Computed values

Crystal & Symmetry & Case & Theory & Remark & Result \\
\hline
titanium disilicide (TiSi2) & Fddd, no. 70 & substitutional Cr on the Ti site at a stacking fault on the (001) plane, shift vector 1/4[110], axes chosen so that b is shortest, a intermediate and c longest & r2SCAN & - & μ(Cr) at the nearest site to the fault plane 0.27 μ_B; magnetic moment of the chromium atom at a site remote from the fault plane 0.53 μ_B \\
germanium (Ge) & Fd-3m, no. 227 & Cr interstitial at an extrinsic (111) SF, in the q = +1 charge state & r²SCAN (VASP) & - & magnetic moment of Cr (on the lowest site in or beside the fault) 3.98 μB; magnetic moment of the chromium atom at a site remote from the fault plane 3.86 μ_B \\
Ag & Fm-3m & Cr on Ag's site at the intrinsic stacking fault on (111) & r2SCAN & - & μ(Cr) at the nearest site to the fault plane 4.04 μ_B; magnetic moment of the chromium atom at a site remote from the fault plane 4.04 μ_B \\
ruthenium (Ru) & P6_3/mmc, no. 194 & Ru-site Cr at the energy barrier top for 1/3[1-100] shear on (0001) & r2SCAN & this method probably overstates the magnetism & μ(Cr) at the nearest site to the fault plane 2.41 μ_B; magnetic moment of the chromium atom at a site remote from the fault plane 1.86 μ_B \\
Al3Sc & Pm-3m & Cr migration by the vacancy mechanism, on Al's site, paired with a vacancy of Al & optB86b-vdW on r²SCAN geometries & - & magnetic moment of Cr in the lowest-energy state 2.95 μ_B \\
ruthenium aluminide (RuAl) & Pm-3m, no. 221 & Cr substituting for Ru at the unstable stacking fault for [001] slip on the (110) plane & r2SCAN & this method probably overstates the magnetism & μ(Cr) at the nearest site to the fault plane 3.33 μ_B; magnetic moment of the chromium atom at a site remote from the fault plane 3.12 μ_B \\